GGA-PBE predicts that MgGeN2 (magnesium germanium nitride) in #166 (uniaxial strain ε = +1.6% along [0001]) has a mean transverse strain of -0.122 %.